Compound; Space group; System; measured; Method; Remark; Work function [eV]
BaCuBiAs; P4/nmm; (100) surface, 10.9 Å film; -; DFT-PBEsol; -; 3.79
AuCsPRb(110) surface; Ama2; 12.2 Å film; -; DFT (r2SCAN); -; 1.87
ytterbium nickel borocarbide (YbNi₂B₂C); I4/mmm; (100) surface plane, 5.2 Å film; -; hybrid DFT (HSE06); -; 3.84
Pd3Te2; Cmcm; (100) surface, 3.9 Å film; -; DFT (r2SCAN); -; 4.65
Au₆Mn₂Pd₃(100) surface; C2/m; 8.6 Å film; -; DFT (r2SCAN); -; 4.76
OTi₃Zn₂; -; thin (001)-oriented layer, about 8 Å thick (on the ordered crystal's own axes), with Zr for the outermost Ti; -; hybrid DFT (HSE06); -; 3.34
YAu2Ga2; P4/nmm; (100) surface, 10.6 Å film; -; hybrid DFT (HSE06); -; 4.44
chromium monogermanide (CrGe); -; thin (101̄0)-oriented layer, about 12 Å thick, with Pb for the outermost Ge; -; DFT (r2SCAN); doubtful; 3.98
Pd₂V(100) surface; Immm; 4.0 Å film; -; PBEsol+SOC; -; 4.67
CGeSi₃(112̄0) surface; R3̄m; 5.4 Å film; -; hybrid DFT (HSE06); -; 4.78
CeGa₂(112̄0) surface; P6/mmm; 8.4 Å film; -; DFT-PBEsol; -; 3.96
CuLa₄Mg(110) surface; P4/mmm; 10.4 Å film; -; DFT (r2SCAN); -; 2.89
EuRhSi₃(100) surface; I4mm; 8.3 Å film; -; DFT (r2SCAN); -; 4.03
Mn3Si; Pmmn; (100) surface, 10.2 Å film; -; DFT (r2SCAN); doubtful; 4.58
Co₄Fe(110) surface; I4/m; 13.2 Å film; -; hybrid DFT (HSE06); -; 3.91
fcc Ir; Fm-3m; (311) surface, 6.9 Å film; Ir (fcc, Fm-3m): work function 5.27 eV (298 K); hybrid DFT (HSE06); -; 5.24
MgPt₂Si₂Y(112̄0) surface; P3̄m1; 6.3 Å film; -; v2-sregTM; -; 4.28
CaLaPdAu; F-43m; (110) surface, 12.7 Å film; -; DFT (r2SCAN); -; 2.71
BaSrSi; F-43m; (110) surface, 8.2 Å film; -; DFT (LDA); doubtful; 2.19
AlCa₂Sr; -; thin (110)-oriented layer, about 8 Å thick (on the ordered crystal's own axes), with Sc for the outermost Ca; -; rMS-RPBEl; -; 2.88
HfS₂Te₂Zr; C2/m; 2D form, 2 layers; -; optB88-vdW; -; 5.10
AlFe₂(110) surface; I4₁/amd; 3.8 Å film; -; hybrid DFT (HSE06); -; 4.01
Ta3Nb4; I4/mmm; (110) surface, 9.3 Å film; -; DFT-PBEsol; -; 4.72
TiRh2; Cmmm; (010) surface, 11.8 Å film; -; hybrid DFT (HSE06); -; 4.97